Computed values

HISS predicts that ScNaSe2 (space group R3m) has a calculated band gap of 2.83 eV.
vdW-DF3-opt2 predicts that rhombohedral NaIn$_{2}$BiI$_{6}$ (sodium indium bismuth iodide) (space group No. 146) has an energy of formation of -0.87 eV per atom.
r2SCAN predicts that AgCu5 (space group P4/mmm) (+1.5% uniaxial strain along [110], other dimensions held) has a mean distance to the nearest neighbour of 2.525 Å, a shortest distance from Cu to its first shell of neighbours of 2.492 Å and a longest distance from Cu to its first shell of neighbours of 2.759 Å.
r2SCAN gives orthorhombic Hf$_{3}$NbSn$_{2}$ intermetallic (space group No. 38) a volume of 21.0 Å³ per atom.
r2SCAN predicts that tetragonal BaMgZrSe$_{4}$ (barium magnesium zirconium selenide) (space group No. 125) (biaxial ε$_{∥}$ = +2.4%, (001) plane) has a static permittivity of 8.1.
PET-MAD-S 1.6 (machine-learned potential) predicts that trigonal NaInHfF$_{6}$ (sodium indium hafnium fluoride) (space group No. 149) (remark: without LO-TO splitting) has a top optical phonon of 566 cm⁻¹.
PBEsol predicts that AlBN2 (space group R3m) has a volume of 8.2 Å³ per atom.
N12 predicts that monoclinic ordered CdI$_{1.5}$Cl$_{1.5}$ (space group No. 5) has a volume of 51.6 Å³ per atom.
HSE06 gives rhombohedral RbTlSe (rubidium thallium selenide) (space group No. 160) (lattice fixed to that of RbTlS) a calculated smallest direct gap of 2.036 eV.
PBEsol gives orthorhombic Zr$_{2}$NbIr$_{2}$ intermetallic (space group No. 71) a volume of 18.7 Å³ per atom.
r2SCAN predicts that monoclinic ordered Hf$_{0.5}$Zr$_{0.5}$Se$_{2}$ (space group No. 12) (remark: doubtful: it includes the strain energy of another functional's geometry) has an energy of formation of -1.56 eV per atom.
HSE06 predicts that rhombohedral Lu$_{2}$AsBi (space group No. 166) (+2.4% biaxial strain parallel to (0001), zero out-of-plane strain) (remark: without LO-TO splitting) has a top optical phonon of 151 cm⁻¹.